{"formula": "Mn6ZnAlC2 (manganese zinc aluminum carbide)", "sg": "P4/mmm", "xc": "MACE-MPA-0 (machine-learned potential)", "bulk modulus [GPa]": 158}
{"formula": "B5P3As2", "sg": "R3m", "case": "+1% biaxial strain in the (0001) plane", "xc": "SCAN", "volume [Å³/atom]": 12.6}